the (210) CaGd<sub>2</sub>BeO<sub>5</sub> surface (Pna2<sub>1</sub>) (slab: large) was studied in learned potential, on a structure that it relaxed and DFT didn't, where its E<sub>ads</sub> of OH (MLIP energy and geometry, no DFT relaxation) equals -0.45 eV. the (110) Sc<sub>2</sub>Ti<sub>2</sub>O<sub>7</sub> surface (Fd-3m) (against: CdTe) was studied in r2SCAN+rVV10 (remark: a learned potential puts a cut that couldn't be used 0.70 J/m² lower; the crystal distorts in a learned potential), where its depth of the valence band maximum below the vacuum level in semilocal DFT equals 5.34 eV and its electron affinity χ from a semilocal functional equals 2.56 eV. The (11-20) surface of Zr6FeAl2 (P-62m) (no spin) was studied in DFT (PBEsol), where its specific surface energy equals 1.79 J m⁻². DyNiGe2 (Cmcm) was studied in DFT (r2SCAN) (remark: 4f moments left out), where its magnetic moment per atom equals 0.00 μ_B/atom. Y on Sn's site in rutile SnO2 (P42/mnm) was studied in r2SCAN, against HSE06's band edges, where its acceptor ionization energy equals 0.87 eV, its ionization energy of the deepest defect level, measured from the nearer band edge equals 0.87 eV, its defect luminescence band maximum equals 0.90 eV and its classical barrier for nonradiative carrier capture equals 0.19 eV. Na<sub>15</sub>Ba<sub>12</sub>RhAs<sub>16</sub> (Cm) was studied in r2SCANh, where its cell volume per atom equals 27.8 Å³/atom. Within DFT (r2SCAN), W<sub>2</sub>Si (I4/mcm) (slab: large) is found to have a H<sub>2</sub>O adsorption energy (r2SCAN) of -1.05 eV, a NH<sub>3</sub> adsorption energy (r2SCAN) of -1.56 eV and a r2SCAN adsorption energy difference (H<sub>2</sub>O minus NH<sub>3</sub>) of 0.511 eV. Within hybrid DFT (HSE06), Na<sub>3</sub>SbTe<sub>3</sub> (P2<sub>1</sub>3) is found to have a calculated E<sub>gap</sub> of 2.07 eV. The (10-12) surface of Fe3AlSi2 (P-3m1) (no spin) was studied in DFT (r2SCAN), where its specific surface energy equals 2.46 J m⁻². Within DFT (r2SCAN), vigezzite (CaNb<sub>2</sub>O<sub>6</sub>) is found to have a magnetic moment per atom of 0.00 μ_B/atom. Ti<sub>3</sub>CuN (Cmcm) was studied in DFT (r2SCAN), where its magnetic moment per atom equals 0.00 μ_B/atom. Within DFT (r2SCAN), MnAgSn (F-43m) (elements: metals) is found to have a minimum swap energy ΔE<sub>swap</sub> over pairs of unlike atoms of 0.61 eV.